## VIr5 (100) [Cmmm, no. 65], 3.8 Å thick film
HSE06 results
near-Fermi-level density of states (DOS, window half-width ≈ 0.2 eV): 1.057 states/eV per atom

## Ba2ScBiO6 [R-3, no. 148]
r²SCAN results
remark: doubtful
volume per atom: 14.8 A^3/atom

## AgNCO [R-3, no. 148], indium replacing silver, doped with 8.33% indium
HSE06 results
calculated largest E_g near the Fermi energy: 3.786 eV
calculated ε(lowest unoccupied) − ε(highest occupied): 3.786 eV

## wurtzite cadmium sulfide, molybdenum replacing cadmium, substitution level 1/18
r²SCAN results
remark: doubtful: the run may have ended in a false, metastable or unconverged electronic or spin state
calculated largest E_g near the Fermi energy: 1.813 eV
calculated ε(lowest unoccupied) − ε(highest occupied): 0.000 eV
observed: undoped CdS (greenockite, P63mc): band gap = 2.4 eV